DFT results

[r²SCAN] YNiCuSi2 (I-4m2), (100) surface, 7.9 Å film: surface energy = 1.87 J/m2
[PET-OMAD-S (machine-learned potential)] AlAs₂In₂P(100) slab (I4̄m2, #119), t_film = 8.3 Å: surface energy = 0.65 J/m2
[MACE-MPA-0 (machine-learned potential)] AlO₆ScY₂ (P2₁/c, #14): volume = 11.5 Å³/atom
[GGA-PBEsol] Ta2NbCo9 (R-3m), (0001) surface, 12.3 Å film: surface energy = 3.03 J/m2
[rVV10] HfS₆Zr₂ (R3̄, #148), Ta at the Hf position, 1 in every 4 substituted (remark: doubtful): substitution energy = 1.96 eV
[PET-OMat-S (machine-learned potential)] Ag₂SrZn (R3̄m, #166): formation energy = -0.25 eV/atom
[PBEsol+DMFT] HfZr2SnSe8 (P-3m1), Nb substituting for Hf, 1 in 4: largest lasting moment of a d shell in the paramagnet = 0.455 μB, largest instantaneous moment of a d shell = 1.717 μB
[BEEF-vdW] Co₃Ti₄W(110) slab (P4/mmm, #123), t_film = 8.5 Å: density of states within about 0.2 eV of the Fermi level = 0.990 states/eV per atom
[GGA-PBEsol] CdSSe₄Zn₄(100) slab (I4̄m2, #119), t_film = 6.0 Å: ionization potential = 5.49 eV
[optB88-vdW] MgPt3O6 (Cmmm), Ca substituting for Mg, 1 in 6 (remark: doubtful: it includes the strain energy of another functional's geometry): substitution energy = -1.00 eV
[optB88-vdW] CaI₄Tl₂(100) slab (C2/m, #12), t_film = 13.0 Å (remark: doubtful: the cells may differ in a second way, such as a distortion that only some of them made, so their differences needn't come from the stated change): electron affinity = 3.15 eV
[HSE] Au₄GaHf (Cmmm, #65): density of states within about 0.2 eV of the Fermi level = 0.180 states/eV per atom
[r2SCAN+rVV10] Chevrel-phase Mo₆S₈Y, neutral Y interstitial, vs. pure elements, 30 atoms/cell: formation energy = -0.99 eV
[MS0] SrO4Cl2, sheet: electron affinity = 1.50 eV
[HSE] Mg₄O₁₂Ti₃Zr (P1̄, #2): calculated band gap = 3.93 eV
[HSE] IrO₄Rb₄ (C2/m, #12): formation energy = -1.17 eV/atom
[LDA] OZr₄ (R3̄, #148): density of states within about 0.4 eV of the Fermi level = 0.721 states/eV per atom
[LDA] S₃Sc₄SeTe₂ (Cm, #8): calculated band gap = 0.22 eV
[GGA-PBEsol] CdZn4Se4Te (Imm2), (010) surface, 4.1 Å film: calculated smallest direct gap = 1.543 eV
[r2SCAN+rVV10] Pd₃Te₂ (R32, #155): calculated band gap = 0.00 eV
[M06-2X] HgZn3Se3Te (Pm), S substituting for Se (next to 1 Hg and 3 Zn), 16.7% S: calculated widest gap near the Fermi level = 3.680 eV, calculated gap between filled and empty levels = 3.680 eV
[HSE03] F₆KPdRb₂ (I4/m, #87), neutral Rb vacancy, supercell of 30 atoms: density of states within about 0.4 eV of the Fermi level = 0.290 states/eV per atom
[r2SCAN+SOC] B₂CPt₂Y (I4/mmm, #139): formation energy = -0.71 eV/atom
[HSE] FeNiTi₄, slab model of the (110) surface, ca. 8 Å thick, outermost iron exchanged for chromium: density of states within about 0.2 eV of the Fermi level = 0.568 states/eV per atom